crystal & case & theory & result \\
\hline
gas-phase formation of In(CH$_3$S)(CH$_3$)$_2$ and CH$_4$ from In(CH$_3$)$_3$ and CH$_3$SH by protonolysis & - & ωB97X-D3(BJ) & In-C distance (reacting bond in the first reactant) 2.15 Å; In-C Mayer bond order (reacting bond in the first reactant) 1.03; Hirshfeld charge on the In in the first reactant 0.60 e; H-S distance (reacting bond in the second reactant) 1.34 Å; H-S Mayer bond order (reacting bond in the second reactant) 0.98 \\
the transition state of the gas-phase protolysis InCp + PH3 → In(PH2) + CpH & singlet path & ωB97X-D3(BJ) & In-C distance (breaking bond) 2.98 Å; In-C Mayer bond order (breaking bond) 0.45; H-P distance (breaking bond) 1.71 Å; H-P Mayer bond order (breaking bond) 0.47; In-P distance (forming bond) 2.64 Å; In-P Mayer bond order (forming bond) 0.66 \\